Simulation summary

## orthorhombic Ni$_{3}$Pt$_{5}$ (Cmmm, #65)
MS-B86bl results
net magnetization: 0.50 μB per atom

## VRu4Ge3 (I4/mmm)
BEEF-vdW results
net magnetization: 0.10 μB per atom

## PuI3, sheet
PBEsol+SOC results
net magnetization: 1.18 μB per atom

## orthorhombic PdCoMnV (Pmmm, #47), fixed VMnCoNi cell
mBEEF results
remark: doubtful
net magnetization: 0.65 μB per atom

## cubic CrRbCs$_{2}$F$_{6}$ (Fm-3m, #225)
hybrid DFT (HSE06) results
net magnetization: 0.30 μB per atom

## CoPtF6 (P-31c)
HISS results
net magnetization: 0.38 μB per atom

## tetragonal CrK$_{3}$O$_{4}$ (I-42m, #121)
hybrid DFT (HSE06) results
net magnetization: 0.12 μB per atom

## tetragonal MoZnF$_{6}$ (P4/mmm, #123), ordered, space group P4/mmm, 67% unlike pairs
DFT (r2SCAN) results
net magnetization: 0.25 μB per atom